First-principles data

PET-OMat-S+D3(BJ) (machine-learned potential) predicts that rhombohedral Ge5SiN8 (space group R-3m) ((0001) plane strained biaxially by +3%) has a volume of 10.2 Å³ per atom. PBE gives cubic AgRhPtBi intermetallic (space group F-43m) a calculated band gap of 0.00 eV. CHGNet 0.3.0 (machine-learned potential) gives orthorhombic SrMnOTe (space group Cmcm) (remark: doubtful: it relaxed to a cell whose proportions differ from the given one's by over 8%) a volume of 25.4 Å³ per atom. HSE06 predicts that an atomically thin sheet of hafnium zirconium sulfide (Hf2ZrS6) has an ionisation energy of 6.91 eV.